First-principles data

Compound; Space group; Method; Remark; ω_max(Γ) [1/cm]
ScY₂GaN₄; R3̄m; PET-OMAD-S+D3(BJ) (machine-learned potential); without LO-TO splitting; 628
Mo₂AsP; P6̄m2; PET-MAD-S 1.6 (machine-learned potential); without LO-TO splitting; 407
Ta₃NbC₄; Pm3̄m; DFT-r2SCAN; without LO-TO splitting; 604
Ta₂RuAg; I4/mmm; DFT-PBEsol; without LO-TO splitting; 210